Computed values

crystal	symmetry	method	calculated max. energy gap near E$_{F}$ [eV]	calculated energy of the lowest unoccupied state relative to the highest occupied state [eV]
Al$_{4}$As$_{2}$PSb	No. 6	r2SCAN	0.933	0.933